Relaxed structures from a DFT study of WCl5 adsorbed on Si-terminated tetragonal WSi2(112) precovered with 18.5 W per nm²

They can include metastable forms and reference structures, such as a clean host or a free molecule. Learned potentials proposed many of the starting structures, and made any amorphous part.

A slab (Cl5Si60W48), relaxed in rev-vdW-DF2 with the first 48 atoms held:
113
Lattice="12.8777 0 0 -3.2607 9.6582 0 0 0 27.5" pbc="T T F"
Si 3.079 3.092 6
Si 9.518 3.092 6
Si -0.154 6.311 6
Si 6.285 6.311 6
Si 3.051 9.531 6
Si 9.49 9.531 6
Si 5.51 2.3 6.67
Si 11.949 2.3 6.67
Si 2.276 5.519 6.67
Si 8.715 5.519 6.67
Si -0.957 8.739 6.67
Si 5.482 8.739 6.67
W 1.479 1.485 7.322
W 7.918 1.485 7.322
W 4.685 4.705 7.322
W 11.124 4.705 7.322
W 1.451 7.924 7.322
W 7.89 7.924 7.322
Si 3.887 0.671 7.973
Si 10.326 0.671 7.973
Si 0.654 3.89 7.973
Si 7.093 3.89 7.973
Si 3.86 7.109 7.973
Si 10.299 7.109 7.973
Si 3.085 3.098 8.643
Si 9.524 3.098 8.643
Si -0.148 6.317 8.643
Si 6.29 6.317 8.643
Si 3.057 9.537 8.643
Si 9.496 9.537 8.643
W 5.493 2.283 9.294
W 11.932 2.283 9.294
W 2.26 5.503 9.294
W 8.699 5.503 9.294
W -0.973 8.722 9.294
W 5.465 8.722 9.294
Si 1.462 1.468 9.946
Si 7.901 1.468 9.946
Si 4.668 4.688 9.946
Si 11.107 4.688 9.946
Si 1.435 7.907 9.946
Si 7.874 7.907 9.946
Si 3.893 0.676 10.616
Si 10.332 0.676 10.616
Si 0.66 3.896 10.616
Si 7.099 3.896 10.616
Si 3.866 7.115 10.616
Si 10.304 7.115 10.616
W 3.073 3.078 11.286
W 9.502 3.08 11.265
W -0.155 6.313 11.282
W 6.27 6.305 11.291
W 3.043 9.523 11.301
W 9.482 9.525 11.305
Si 5.49 2.272 11.925
Si 8.695 5.509 11.883
Si 11.914 2.271 11.95
Si 2.258 5.479 11.966
Si -0.975 8.727 11.957
Si 5.446 8.705 11.955
Si 11.117 4.693 12.488
Si 1.467 1.491 12.595
Si 7.908 1.464 12.61
Si 4.68 4.689 12.594
Si 1.465 7.924 12.578
Si 7.876 7.911 12.6
W 10.319 0.673 13.238
W 0.662 3.901 13.249
W 7.113 3.907 13.207
W 10.3 7.144 13.226
W 3.9 0.679 13.259
W 3.868 7.095 13.268
Si -0.101 6.283 13.863
Si 9.43 9.551 13.943
Si 9.449 3.003 13.998
Si 3.093 3.082 13.962
Si 6.241 6.317 14.02
Si 3.055 9.502 14.038
Si 8.658 5.634 14.392
Si 5.644 2.267 14.569
Si 5.451 8.699 14.645
Si 11.872 2.338 14.691
Si -0.908 8.875 14.702
Si 2.156 5.413 14.832
W 11.006 4.738 14.984
W 1.381 1.635 15.183
W 4.804 4.604 15.207
W 1.46 7.934 15.151
W 7.937 1.377 15.318
W 7.846 7.896 15.281
W 7.531 3.898 16.01
W 10.488 0.686 16.072
W 3.817 1.137 16.09
W 3.928 6.894 16.114
W 0.389 4.028 16.229
W -1.005 6.781 16.215
W -2.782 9.056 16.463
W 10.098 3.181 16.744
W 9.185 6.036 16.742
W 2.911 3.829 16.775
W 6.555 6.197 16.884
W 2.87 9.434 16.866
W 5.686 2.488 17.072
W 5.484 8.786 17.2
W -0.369 1.724 17.295
W 1.534 6.428 17.405
W -0.12 8.714 17.448
W 3.588 7.528 18.778
Cl 7.467 0.265 19.045
Cl 3.026 4.98 18.957
Cl 6.171 7.191 19.073
Cl 1.021 7.826 19.467
Cl 3.717 7.279 21.152

A slab (Cl5Si60W48), relaxed in rev-vdW-DF2 with the first 48 atoms held:
113
Lattice="12.8777 0 0 -3.2607 9.6582 0 0 0 27.5" pbc="T T F"
Si 3.079 3.092 6
Si 9.518 3.092 6
Si -0.154 6.311 6
Si 6.285 6.311 6
Si 3.051 9.531 6
Si 9.49 9.531 6
Si 5.51 2.3 6.67
Si 11.949 2.3 6.67
Si 2.276 5.519 6.67
Si 8.715 5.519 6.67
Si -0.957 8.739 6.67
Si 5.482 8.739 6.67
W 1.479 1.485 7.322
W 7.918 1.485 7.322
W 4.685 4.705 7.322
W 11.124 4.705 7.322
W 1.451 7.924 7.322
W 7.89 7.924 7.322
Si 3.887 0.671 7.973
Si 10.326 0.671 7.973
Si 0.654 3.89 7.973
Si 7.093 3.89 7.973
Si 3.86 7.109 7.973
Si 10.299 7.109 7.973
Si 3.085 3.098 8.643
Si 9.524 3.098 8.643
Si -0.148 6.317 8.643
Si 6.29 6.317 8.643
Si 3.057 9.537 8.643
Si 9.496 9.537 8.643
W 5.493 2.283 9.294
W 11.932 2.283 9.294
W 2.26 5.503 9.294
W 8.699 5.503 9.294
W -0.973 8.722 9.294
W 5.465 8.722 9.294
Si 1.462 1.468 9.946
Si 7.901 1.468 9.946
Si 4.668 4.688 9.946
Si 11.107 4.688 9.946
Si 1.435 7.907 9.946
Si 7.874 7.907 9.946
Si 3.893 0.676 10.616
Si 10.332 0.676 10.616
Si 0.66 3.896 10.616
Si 7.099 3.896 10.616
Si 3.866 7.115 10.616
Si 10.304 7.115 10.616
W 3.071 3.082 11.289
W 9.514 3.08 11.281
W -0.158 6.309 11.301
W 6.267 6.308 11.294
W 3.053 9.515 11.285
W 9.477 9.53 11.316
Si 5.499 2.276 11.913
Si 8.704 5.522 11.873
Si -0.969 8.739 11.939
Si 11.917 2.273 11.964
Si 2.258 5.48 11.96
Si 5.45 8.695 11.957
Si 11.11 4.697 12.542
Si 1.461 1.492 12.617
Si 7.916 1.453 12.595
Si 4.671 4.689 12.6
Si 1.463 7.929 12.571
Si 7.869 7.911 12.616
W 3.916 0.669 13.202
W 7.116 3.9 13.152
W 10.312 7.158 13.249
W 10.315 0.675 13.281
W 0.661 3.903 13.273
W 3.843 7.087 13.277
Si 3.069 3.097 13.937
Si -0.104 6.275 13.865
Si 3.081 9.51 13.944
Si 9.498 3.039 13.954
Si 6.232 6.285 14.005
Si 9.417 9.546 13.952
Si 8.68 5.685 14.373
Si 5.729 2.302 14.561
Si -0.931 8.931 14.628
Si 5.397 8.612 14.68
Si 11.853 2.346 14.769
Si 2.187 5.416 14.78
W 10.968 4.749 15.081
W 1.403 1.603 15.242
W 4.784 4.63 15.233
W 1.437 8.088 15.169
W 7.968 1.349 15.284
W 7.812 7.84 15.296
W 7.66 3.933 15.861
W 3.877 1.531 16.043
W 10.431 0.602 16.052
W 0.409 4.013 16.215
W -0.892 6.901 16.175
W 3.712 6.962 16.195
W -2.827 9.11 16.427
W 6.216 0.042 16.697
W 6.464 6.161 16.833
W 9.442 6.292 16.827
W 10.057 3.099 16.882
W 2.904 4.047 16.887
W 5.869 2.68 17.242
W 5.359 8.658 17.206
W 1.469 6.378 17.343
W -0.207 9.068 17.269
W -0.495 1.765 17.362
W 8.016 4.453 18.218
Cl 6.095 7.318 19.074
Cl 11.107 2.825 19.17
Cl 1.017 7.994 19.166
Cl 9.435 6.178 19.254
Cl 6.524 2.976 19.591

A slab (Cl5Si60W48), relaxed in rev-vdW-DF2 with the first 48 atoms held:
113
Lattice="12.8777 0 0 -3.2607 9.6582 0 0 0 27.5" pbc="T T F"
Si 3.079 3.092 6
Si 9.518 3.092 6
Si -0.154 6.311 6
Si 6.285 6.311 6
Si 3.051 9.531 6
Si 9.49 9.531 6
Si 5.51 2.3 6.67
Si 11.949 2.3 6.67
Si 2.276 5.519 6.67
Si 8.715 5.519 6.67
Si -0.957 8.739 6.67
Si 5.482 8.739 6.67
W 1.479 1.485 7.322
W 7.918 1.485 7.322
W 4.685 4.705 7.322
W 11.124 4.705 7.322
W 1.451 7.924 7.322
W 7.89 7.924 7.322
Si 3.887 0.671 7.973
Si 10.326 0.671 7.973
Si 0.654 3.89 7.973
Si 7.093 3.89 7.973
Si 3.86 7.109 7.973
Si 10.299 7.109 7.973
Si 3.085 3.098 8.643
Si 9.524 3.098 8.643
Si -0.148 6.317 8.643
Si 6.29 6.317 8.643
Si 3.057 9.537 8.643
Si 9.496 9.537 8.643
W 5.493 2.283 9.294
W 11.932 2.283 9.294
W 2.26 5.503 9.294
W 8.699 5.503 9.294
W -0.973 8.722 9.294
W 5.465 8.722 9.294
Si 1.462 1.468 9.946
Si 7.901 1.468 9.946
Si 4.668 4.688 9.946
Si 11.107 4.688 9.946
Si 1.435 7.907 9.946
Si 7.874 7.907 9.946
Si 3.893 0.676 10.616
Si 10.332 0.676 10.616
Si 0.66 3.896 10.616
Si 7.099 3.896 10.616
Si 3.866 7.115 10.616
Si 10.304 7.115 10.616
W 3.067 3.082 11.288
W 9.512 3.08 11.273
W -0.158 6.308 11.306
W 6.269 6.309 11.282
W 3.053 9.52 11.305
W 9.475 9.533 11.306
Si 5.501 2.283 11.908
Si 8.713 5.524 11.867
Si -0.972 8.73 11.944
Si 11.913 2.281 11.962
Si 2.25 5.484 11.963
Si 5.447 8.705 11.954
Si 1.46 1.49 12.614
Si 7.922 1.46 12.608
Si 4.679 4.684 12.577
Si 11.104 4.703 12.551
Si 1.459 7.927 12.601
Si 7.876 7.916 12.581
W 7.12 3.927 13.148
W 3.918 0.67 13.198
W 10.293 7.15 13.221
W 10.309 0.679 13.268
W 0.648 3.899 13.278
W 3.85 7.083 13.263
Si 3.057 3.092 13.932
Si -0.123 6.272 13.912
Si 9.417 9.549 13.942
Si 9.476 3.024 13.952
Si 6.232 6.303 13.983
Si 3.091 9.496 14.022
Si 8.647 5.636 14.373
Si 5.841 2.312 14.53
Si 5.462 8.64 14.641
Si -0.894 8.898 14.634
Si 11.855 2.351 14.736
Si 2.169 5.428 14.779
W 10.964 4.758 15.113
W 1.396 1.588 15.227
W 4.833 4.572 15.168
W 7.846 7.868 15.225
W 1.455 8.064 15.212
W 8.004 1.287 15.404
W 3.933 1.49 15.919
W 7.828 3.834 15.982
W 10.559 0.593 16.115
W 3.859 6.89 16.151
W 0.415 4.026 16.298
W -0.837 6.889 16.299
W -2.783 8.971 16.402
W 6.562 6.028 16.718
W 9.32 6.185 16.715
W 10.369 3.027 16.878
W 3.007 3.976 16.869
W 2.913 9.644 16.873
W 5.827 2.676 17.139
W 5.474 8.605 17.18
W -0.224 9.163 17.233
W -0.255 1.701 17.378
W 1.523 6.235 17.352
W 4.14 6.434 18.776
Cl 4.451 3.922 18.937
Cl 6.585 7.111 18.895
Cl 3.884 9.022 19.093
Cl 1.784 6.402 19.676
Cl 4.561 6.499 21.144

A slab (Cl5Si60W48), relaxed in rev-vdW-DF2 with the first 48 atoms held:
113
Lattice="12.8777 0 0 -3.2607 9.6582 0 0 0 27.5" pbc="T T F"
Si 3.079 3.092 6
Si 9.518 3.092 6
Si -0.154 6.311 6
Si 6.285 6.311 6
Si 3.051 9.531 6
Si 9.49 9.531 6
Si 5.51 2.3 6.67
Si 11.949 2.3 6.67
Si 2.276 5.519 6.67
Si 8.715 5.519 6.67
Si -0.957 8.739 6.67
Si 5.482 8.739 6.67
W 1.479 1.485 7.322
W 7.918 1.485 7.322
W 4.685 4.705 7.322
W 11.124 4.705 7.322
W 1.451 7.924 7.322
W 7.89 7.924 7.322
Si 3.887 0.671 7.973
Si 10.326 0.671 7.973
Si 0.654 3.89 7.973
Si 7.093 3.89 7.973
Si 3.86 7.109 7.973
Si 10.299 7.109 7.973
Si 3.085 3.098 8.643
Si 9.524 3.098 8.643
Si -0.148 6.317 8.643
Si 6.29 6.317 8.643
Si 3.057 9.537 8.643
Si 9.496 9.537 8.643
W 5.493 2.283 9.294
W 11.932 2.283 9.294
W 2.26 5.503 9.294
W 8.699 5.503 9.294
W -0.973 8.722 9.294
W 5.465 8.722 9.294
Si 1.462 1.468 9.946
Si 7.901 1.468 9.946
Si 4.668 4.688 9.946
Si 11.107 4.688 9.946
Si 1.435 7.907 9.946
Si 7.874 7.907 9.946
Si 3.893 0.676 10.616
Si 10.332 0.676 10.616
Si 0.66 3.896 10.616
Si 7.099 3.896 10.616
Si 3.866 7.115 10.616
Si 10.304 7.115 10.616
W 3.067 3.081 11.288
W 9.512 3.08 11.273
W -0.158 6.308 11.306
W 6.269 6.309 11.282
W 3.053 9.52 11.305
W 9.475 9.533 11.307
Si 5.501 2.283 11.908
Si 8.713 5.524 11.867
Si -0.972 8.73 11.945
Si 11.913 2.28 11.962
Si 2.25 5.483 11.964
Si 5.447 8.705 11.954
Si 1.461 1.49 12.614
Si 7.922 1.46 12.609
Si 4.678 4.684 12.577
Si 11.104 4.702 12.551
Si 1.459 7.926 12.6
Si 7.876 7.915 12.581
W 7.12 3.927 13.148
W 3.918 0.67 13.198
W 10.293 7.149 13.222
W 10.309 0.679 13.268
W 0.647 3.899 13.279
W 3.851 7.083 13.263
Si 3.057 3.092 13.934
Si -0.123 6.272 13.911
Si 9.417 9.548 13.942
Si 9.476 3.023 13.954
Si 6.233 6.303 13.983
Si 3.091 9.496 14.023
Si 8.647 5.635 14.373
Si 5.841 2.312 14.531
Si 5.462 8.64 14.641
Si -0.893 8.898 14.636
Si 11.856 2.35 14.736
Si 2.167 5.43 14.779
W 10.965 4.757 15.113
W 1.396 1.588 15.227
W 4.835 4.571 15.168
W 7.847 7.867 15.226
W 1.456 8.06 15.211
W 8.004 1.286 15.403
W 3.934 1.484 15.917
W 7.823 3.832 15.983
W 10.558 0.593 16.115
W 3.862 6.888 16.15
W 0.416 4.025 16.299
W -0.836 6.888 16.299
W -2.783 8.967 16.401
W 6.564 6.027 16.719
W 9.319 6.18 16.716
W 10.37 3.028 16.878
W 3.008 3.976 16.867
W 2.912 9.641 16.873
W 5.825 2.673 17.14
W 5.473 8.604 17.18
W -0.225 9.161 17.234
W -0.255 1.698 17.377
W 1.523 6.234 17.352
W 4.134 6.433 18.776
Cl 4.448 3.918 18.935
Cl 6.58 7.109 18.898
Cl 3.881 9.016 19.096
Cl 1.778 6.398 19.678
Cl 4.557 6.491 21.145

A slab (Cl5Si60W48), relaxed in rev-vdW-DF2 with the first 48 atoms held:
113
Lattice="12.8777 0 0 -3.2607 9.6582 0 0 0 27.5" pbc="T T F"
Si 3.079 3.092 6
Si 9.518 3.092 6
Si -0.154 6.311 6
Si 6.285 6.311 6
Si 3.051 9.531 6
Si 9.49 9.531 6
Si 5.51 2.3 6.67
Si 11.949 2.3 6.67
Si 2.276 5.519 6.67
Si 8.715 5.519 6.67
Si -0.957 8.739 6.67
Si 5.482 8.739 6.67
W 1.479 1.485 7.322
W 7.918 1.485 7.322
W 4.685 4.705 7.322
W 11.124 4.705 7.322
W 1.451 7.924 7.322
W 7.89 7.924 7.322
Si 3.887 0.671 7.973
Si 10.326 0.671 7.973
Si 0.654 3.89 7.973
Si 7.093 3.89 7.973
Si 3.86 7.109 7.973
Si 10.299 7.109 7.973
Si 3.085 3.098 8.643
Si 9.524 3.098 8.643
Si -0.148 6.317 8.643
Si 6.29 6.317 8.643
Si 3.057 9.537 8.643
Si 9.496 9.537 8.643
W 5.493 2.283 9.294
W 11.932 2.283 9.294
W 2.26 5.503 9.294
W 8.699 5.503 9.294
W -0.973 8.722 9.294
W 5.465 8.722 9.294
Si 1.462 1.468 9.946
Si 7.901 1.468 9.946
Si 4.668 4.688 9.946
Si 11.107 4.688 9.946
Si 1.435 7.907 9.946
Si 7.874 7.907 9.946
Si 3.893 0.676 10.616
Si 10.332 0.676 10.616
Si 0.66 3.896 10.616
Si 7.099 3.896 10.616
Si 3.866 7.115 10.616
Si 10.304 7.115 10.616
W 3.066 3.079 11.303
W 9.514 3.082 11.266
W -0.149 6.308 11.307
W 6.27 6.304 11.274
W 3.043 9.521 11.304
W 9.477 9.537 11.314
Si 5.495 2.277 11.922
Si 8.705 5.525 11.858
Si 5.447 8.695 11.936
Si 11.918 2.278 11.954
Si 2.256 5.482 11.969
Si -0.973 8.738 11.953
Si 11.11 4.708 12.525
Si 7.919 1.445 12.607
Si 1.461 1.492 12.628
Si 4.675 4.687 12.595
Si 1.458 7.932 12.598
Si 7.877 7.911 12.582
W 3.895 0.671 13.238
W 10.31 0.672 13.231
W 7.123 3.918 13.157
W 10.299 7.165 13.219
W 0.649 3.897 13.303
W 3.859 7.08 13.262
Si 9.501 3.034 13.915
Si -0.097 6.289 13.897
Si 3.087 3.087 13.982
Si 6.259 6.292 13.957
Si 3.073 9.507 14.019
Si 9.408 9.512 13.998
Si 8.688 5.652 14.352
Si 5.818 2.357 14.599
Si 5.438 8.613 14.581
Si 11.898 2.384 14.672
Si -0.939 8.875 14.671
Si 2.194 5.418 14.793
W 11.014 4.761 15.059
W 4.844 4.64 15.204
W 1.466 8.035 15.205
W 8.039 1.31 15.336
W 1.377 1.568 15.271
W 7.831 7.824 15.291
W 7.834 3.884 15.924
W 10.59 0.619 15.982
W 3.981 1.436 16.014
W -0.976 6.843 16.232
W 3.758 6.951 16.221
W 0.392 3.96 16.398
W -2.848 9.162 16.559
W 10.337 3.049 16.768
W 9.093 6.171 16.762
W 3.051 9.633 16.811
W 2.885 4.064 16.91
W 6.398 5.863 16.972
W 5.612 8.54 17.009
W 5.962 2.743 17.212
W -0.231 9.075 17.312
W 1.446 6.409 17.363
W -0.517 1.74 17.804
W 2.034 1.849 18.029
Cl 6.526 1.124 18.977
Cl 5.798 4.563 18.959
Cl 0.96 7.951 19.192
Cl 11.737 1.585 19.979
Cl 2.613 1.956 20.211
